Calculations on Cs3Au2I (space group C2/c) with HSE06 (remark: doubtful) yield a directionally averaged hole effective mass (harmonic mean) of 1.305 m_0.

With HISS, we obtain for the (010) facet of Ti2NbMo3 (space group Amm2) (film 4.4 angstroms in thickness) an E_vac − EF of 4.37 eV.